DFT results

Ti on Si's site near the interface of SiO2 on the polar faces of 4H-SiC, 1.3 Å into the 4H-SiC from interface 2, the C face, (000-1), of 4H-SiC against SiO2, at a site bonded to 4 C
functional: TASK
remark: one site in one model; shallow levels aren't counted; includes a wider rearrangement of the stack; its depth differs with its charge
stable charge state q at EF = EV (4H-SiC): 0.00 e
q(EF = EC), 4H-SiC: -2 e